Simulation summary

a bilayer of α-In2Se3-type In2Te3 (fourfold side down) in AbBcA CaAbC stacking (sites lettered from the bottom, anions in capitals) was studied in r2SCAN+rVV10 (remark: not checked against measurements; rough, as the gap is nearly or fully closed; a layer's own planes slip at some shifts, so it may keep its form only by symmetry), where its total energy minus that of the AbBcA BcCaB stacking equals 7.81 meV per unit cell, its electrostatic potential difference (vacuum above minus vacuum below) equals -1848.9 mV and its interlayer electron transfer (bottom to top) equals -3.81 ×10¹² cm⁻².